Calculations on Ag2MgSiTe4 (space group #82) with r²SCAN+rVV10 yield a ρ of 5.26 g/cm³, an energy relative to the most stable decomposition products of 18 meV/atom and a crystal binding energy relative to isolated atoms of 3.18 eV/atom.

With r²SCAN, we obtain for ScGa3O3 (space group P-4m2) a ρ of 5.24 g/cm³, an energy relative to the most stable decomposition products of 190 meV/atom, a crystal binding energy relative to isolated atoms of 4.96 eV/atom and a DOS at the Fermi level of 0.10 per eV per atom.

With r²SCAN+rVV10, we obtain for In2MoO6 (space group #15) a ρ of 6.54 g/cm³, an energy relative to the most stable decomposition products of 14 meV/atom and a crystal binding energy relative to isolated atoms of 5.13 eV/atom.

With r²SCAN, we obtain for ErFe4Ge2 (space group #136) (spin-restricted) a ρ of 9.45 g/cm³ and a DOS at the Fermi level of 1.657 per eV per atom.

Calculations on Sr3Au2O4 (space group #14) with r²SCAN yield a ρ of 7.16 g/cm³, an energy relative to the most stable decomposition products of 92 meV/atom and a crystal binding energy relative to isolated atoms of 4.63 eV/atom.

With r²SCAN, we obtain for Ti3Si (space group I-42m) a ρ of 4.40 g/cm³, an energy relative to the most stable decomposition products of 50 meV/atom, a crystal binding energy relative to isolated atoms of 5.17 eV/atom and a DOS at the Fermi level of 0.95 per eV per atom.

With r²SCAN, we obtain for ScRuMoO6 (space group #59) a ρ of 5.58 g/cm³, an energy relative to the most stable decomposition products of 55 meV/atom, a crystal binding energy relative to isolated atoms of 5.95 eV/atom and a DOS at the Fermi level of 0.11 per eV per atom.

Calculations on Sc5MgSi (space group #63) with r²SCAN yield a ρ of 2.88 g/cm³, an energy relative to the most stable decomposition products of 63 meV/atom, a crystal binding energy relative to isolated atoms of 4.05 eV/atom and a DOS at the Fermi level of 0.80 per eV per atom.